DFT results

* amorphous InGaZnO4 (cooled at 270 K/ps), Zn atom (bonded to 4 O at 1.90 to 2.05 Å), defect-free, quenched sample 2: DFT-r2SCAN (remark: such values missed their lab check; a learned potential made the glass) ⁶⁷Zn NMR quadrupolar coupling parameter C_Q -19.5 MHz, asymmetry parameter of the nuclear quadrupole interaction 0.67
* amorphous InGaZnO_x (In/Ga/Zn molar ratio 1/3/2), Zn atom (bonded to 4 O at 1.94 to 2.12 Å), defect-free, quenched sample 1: HSE06 on r2SCAN geometries (remark: such values missed their lab check; a learned potential made the glass) ⁶⁷Zn NMR quadrupolar coupling parameter C_Q 27.0 MHz
* amorphous InGaZnO_x (In/Ga/Zn molar ratio 2/1/1), Zn atom (bonded to 4 O; 3.57 Å from the defect) at an O vacancy holding one H (charge +1; as H on metal; the missing O was bonded to 1 In and 2 Ga; nearest metals In at 1.9 Å, Ga at 2.4 Å, Ga at 2.7 Å, Zn at 3.2 Å and Zn at 3.3 Å): HSE06 on r2SCAN geometries (remark: such values missed their lab check; a learned potential made the glass; the sign means little, as η is near 1) ⁶⁷Zn NMR quadrupolar coupling parameter C_Q -21.7 MHz
* amorphous Ga-Zn oxide (Ga:Zn = 1:2), Zn atom (bonded to 4 O at 1.94 to 2.02 Å) (the highest in coupling of 3 such), defect-free, quenched sample 2: LAK on r2SCAN geometries (remark: such values missed their lab check; a learned potential made the glass) ⁶⁷Zn NMR quadrupolar coupling parameter C_Q 20.6 MHz
* In-Zn-O in the amorphous phase (In:Zn at. ratio 1:3), Zn atom (bonded to 4 O; to 5 O without the defect; 2.39 Å from the defect) at an O vacancy holding one H (charge -1; as H on metal; the missing O was bonded to 2 In and 2 Zn; nearest metals Zn at 1.8 Å, In at 2.0 Å, In at 2.3 Å, Zn at 2.4 Å and Zn at 3.3 Å): LAK on r2SCAN geometries (remark: such values missed their lab check; a learned potential made the glass; it may ionize in a larger cell; metals trap two of the electrons, and in HSE06 such forms are almost never as stable as charge +1) ⁶⁷Zn NMR quadrupolar coupling parameter C_Q -25.8 MHz
* In-Zn-O in the amorphous phase (In:Zn at. ratio 1:5), Zn atom (bonded to 4 O; 3.07 Å from the defect) at an O vacancy holding two H (charge 0; as two H on metals; the missing O was bonded to 1 In and 3 Zn; nearest metals Zn at 2.0 Å, Zn at 2.1 Å, In at 2.4 Å, Zn at 2.6 Å and Zn at 2.6 Å): HSE06 on r2SCAN geometries (remark: such values missed their lab check; a learned potential made the glass) ⁶⁷Zn NMR quadrupolar coupling parameter C_Q 20.6 MHz
* amorphous In-Ga-Zn oxide (In:Ga:Zn = 2:2:1), Zn atom (bonded to 4 O at 1.93 to 2.15 Å), defect-free, quenched sample 7: DFT-r2SCAN (remark: such values missed their lab check; a learned potential made the glass) ⁶⁷Zn NMR quadrupolar coupling parameter C_Q 23.2 MHz, asymmetry parameter of the nuclear quadrupole interaction 0.60
* Ga-Zn-O in the amorphous phase (Ga:Zn at. ratio 1:5), Zn atom (with a share of the trapped electrons; neighbours O at 1.95, 2.09 and 2.10 Å; nearest metal Zn at 2.46 Å; 3.05 Å from the defect) at interstitial H (charge -1; as a hydroxyl; nearest metals Zn at 2.5 Å, Zn at 2.6 Å, Zn at 2.7 Å, Zn at 3.0 Å and Zn at 3.0 Å): DFT-r2SCAN (remark: such values missed their lab check; a learned potential made the glass; it may ionize in a larger cell; metals trap two of the electrons, and in HSE06 such forms are almost never as stable as charge +1) ⁶⁷Zn NMR quadrupolar coupling parameter C_Q -15.4 MHz, asymmetry parameter of the nuclear quadrupole interaction 0.81
* amorphous InGaZnO_x (In/Ga/Zn molar ratio 1/1/4), Zn atom (bonded to 4 O; 3.84 Å from the defect) at an O vacancy holding two H (charge 0; as two H on metals; the missing O was bonded to 1 Ga and 2 Zn; nearest metals Zn at 1.8 Å, Zn at 1.9 Å, Ga at 2.4 Å, Zn at 3.3 Å and Ga at 3.3 Å): LAK on r2SCAN geometries (remark: such values missed their lab check; a learned potential made the glass) ⁶⁷Zn NMR quadrupolar coupling parameter C_Q 16.6 MHz
* amorphous InGaZnO_x (In/Ga/Zn molar ratio 2/1/2), Zn atom (bonded to 4 O; 3.60 Å from the defect) at an O vacancy (charge 0; the missing O was bonded to 2 In and 2 Zn; nearest metals Zn at 1.6 Å, Zn at 1.7 Å, In at 1.9 Å, In at 2.6 Å and Ga at 3.4 Å): HSE06 on r2SCAN geometries (remark: such values missed their lab check; a learned potential made the glass) ⁶⁷Zn NMR quadrupolar coupling parameter C_Q 9.9 MHz
* amorphous InGaZnO_x (In/Ga/Zn molar ratio 1/2/1), Zn atom (with a share of the trapped electrons; neighbours O at 1.96, 2.02 and 2.09 Å; nearest metal Zn at 2.55 Å; 1.59 Å from the defect) at an O vacancy (charge 0; the missing O was bonded to 1 Ga and 3 Zn; nearest metals Zn at 1.5 Å, Zn at 1.6 Å, Zn at 1.6 Å, Ga at 2.7 Å and In at 3.5 Å): LAK on r2SCAN geometries (remark: such values missed their lab check; a learned potential made the glass) ⁶⁷Zn NMR quadrupolar coupling parameter C_Q 19.8 MHz, asymmetry parameter of the nuclear quadrupole interaction 0.33
* amorphous InGaZnO_x (In/Ga/Zn molar ratio 3/1/1), Zn atom (bonded to 5 O; 2.06 Å from the defect) at an O vacancy holding one H (charge -1; as H on metal; the missing O was bonded to 2 In and 2 Zn; nearest metals Ga at 1.6 Å, In at 1.6 Å, Zn at 2.1 Å, Ga at 3.2 Å and Zn at 3.4 Å): DFT-r2SCAN (remark: such values missed their lab check; a learned potential made the glass; it may ionize in a larger cell; metals trap two of the electrons, and in HSE06 such forms are almost never as stable as charge +1) ⁶⁷Zn NMR quadrupolar coupling parameter C_Q -35.5 MHz, asymmetry parameter of the nuclear quadrupole interaction 0.48
* amorphous In-Zn oxide (In:Zn = 1:1), Zn atom (bonded to 3 O; to 4 O without the defect; 1.73 Å from the defect) at an O vacancy (charge 0; the missing O was bonded to 1 In and 3 Zn; nearest metals In at 1.7 Å, Zn at 1.7 Å, Zn at 1.7 Å, Zn at 2.6 Å and Zn at 3.3 Å): HSE06 on r2SCAN geometries (remark: such values missed their lab check; a learned potential made the glass) ⁶⁷Zn NMR quadrupolar coupling parameter C_Q 19.5 MHz
* amorphous InGaZnO_x (In/Ga/Zn molar ratio 3/1/2), Zn atom (bonded to 4 O at 1.89 to 2.02 Å), defect-free, quenched sample 2: LAK on r2SCAN geometries (remark: such values missed their lab check; a learned potential made the glass) ⁶⁷Zn NMR quadrupolar coupling parameter C_Q 18.0 MHz
* amorphous InGaZnO_x (In/Ga/Zn molar ratio 1/1/2), Zn atom (bonded to 4 O at 1.95 to 2.15 Å), defect-free, quenched sample 3: LAK on r2SCAN geometries (remark: such values missed their lab check; a learned potential made the glass) ⁶⁷Zn NMR quadrupolar coupling parameter C_Q 26.7 MHz
* amorphous In-Ga-Zn oxide (In:Ga:Zn = 2:1:3), Zn atom (bonded to 5 O; to 4 O without the defect; 3.57 Å from the defect) at an O vacancy (charge +2; the missing O was bonded to 2 In, 1 Ga and 1 Zn; nearest metals In at 2.2 Å, Ga at 2.3 Å, In at 2.3 Å, Zn at 2.9 Å and Zn at 3.4 Å): DFT-r2SCAN (remark: such values missed their lab check; a learned potential made the glass; includes a lasting rearrangement of the glass) ⁶⁷Zn NMR quadrupolar coupling parameter C_Q -32.5 MHz, asymmetry parameter of the nuclear quadrupole interaction 0.39
* amorphous InGaZnO_x (In/Ga/Zn molar ratio 5/1/6), Zn atom (bonded to 4 O; 3.44 Å from the defect) at interstitial H (charge -1; as H on metal; nearest metals Zn at 1.7 Å, In at 2.0 Å, In at 2.6 Å, Zn at 3.0 Å and Ga at 3.1 Å): DFT-r2SCAN (remark: such values missed their lab check; a learned potential made the glass; usually not the lowest form at this charge) ⁶⁷Zn NMR quadrupolar coupling parameter C_Q -16.9 MHz, asymmetry parameter of the nuclear quadrupole interaction 0.69
* In-Zn-O in the amorphous phase (In:Zn at. ratio 1:2), Zn atom (bonded to 4 O; 3.60 Å from the defect) (the higher in coupling of 2 such) at an O vacancy holding one H (charge -1; as H on metal; the missing O was bonded to 1 In and 3 Zn; nearest metals In at 1.9 Å, Zn at 1.9 Å, Zn at 2.3 Å, Zn at 2.4 Å and Zn at 3.6 Å): LAK on r2SCAN geometries (remark: such values missed their lab check; a learned potential made the glass; it may ionize in a larger cell; metals trap two of the electrons, and in HSE06 such forms are almost never as stable as charge +1) ⁶⁷Zn NMR quadrupolar coupling parameter C_Q 29.6 MHz
* amorphous InGaZnO_x (In/Ga/Zn molar ratio 1/3/6), Zn atom (bonded to 5 O; 2.59 Å from the defect) at interstitial H (charge +1; as a hydroxyl; nearest metals Zn at 2.4 Å, Zn at 2.5 Å, Zn at 2.6 Å, Zn at 2.8 Å and Zn at 2.9 Å): HSE06 on r2SCAN geometries (remark: such values missed their lab check; a learned potential made the glass; includes a lasting rearrangement of the glass) ⁶⁷Zn NMR quadrupolar coupling parameter C_Q -30.1 MHz
* amorphous InGaZnO_x (In/Ga/Zn molar ratio 5/1/3), Zn atom (bonded to 4 O; 3.59 Å from the defect) at an O vacancy (charge 0; the missing O was bonded to 2 In, 1 Ga and 1 Zn; nearest metals In at 1.6 Å, In at 2.0 Å, Zn at 2.5 Å, Ga at 2.8 Å and Zn at 3.6 Å): HSE06 on r2SCAN geometries (remark: such values missed their lab check; a learned potential made the glass) ⁶⁷Zn NMR quadrupolar coupling parameter C_Q 14.0 MHz
* amorphous InGaZnO_x (In/Ga/Zn molar ratio 4/2/3), Zn atom (bonded to 4 O; 3.90 Å from the defect) at an O vacancy (charge 0; the missing O was bonded to 3 In and 1 Zn; nearest metals In at 1.8 Å, Zn at 1.8 Å, In at 2.5 Å, In at 3.1 Å and Zn at 3.6 Å): DFT-r2SCAN (remark: such values missed their lab check; a learned potential made the glass) ⁶⁷Zn NMR quadrupolar coupling parameter C_Q -20.3 MHz, asymmetry parameter of the nuclear quadrupole interaction 0.64
* amorphous In-Ga-Zn oxide (In:Ga:Zn = 2:3:1), Zn atom (bonded to 4 O; 3.95 Å from the defect) at an O vacancy holding one H (charge +1; as H on metal; the missing O was bonded to 2 In and 1 Ga; nearest metals Ga at 1.7 Å, In at 2.1 Å, In at 3.3 Å, In at 3.5 Å and Ga at 3.6 Å): DFT-r2SCAN (remark: such values missed their lab check; a learned potential made the glass) ⁶⁷Zn NMR quadrupolar coupling parameter C_Q -20.8 MHz, asymmetry parameter of the nuclear quadrupole interaction 0.81
* amorphous In-Zn oxide (In:Zn = 5:1), Zn atom (bonded to 4 O at 1.89 to 2.01 Å), defect-free, quenched sample 2: LAK on r2SCAN geometries (remark: such values missed their lab check; a learned potential made the glass) ⁶⁷Zn NMR quadrupolar coupling parameter C_Q -14.8 MHz